Simulation summary

Within HSE, TaIr2Ni (P4/mmm) is found to have a cell volume per atom of 13.9 Å³/atom.